We ran WC on LiCo$_3$Fe$_3$SiGe$_3$ (space group R3m) (remark: doubtful: it includes the strain energy of another functional's geometry) and found that its ΔH$_{mix}$ relative to LiCo$_3$Fe$_3$Ge$_4$ (R3m) and LiCo$_3$Fe$_3$Si$_4$ (R3m) is -5.798 meV per atom.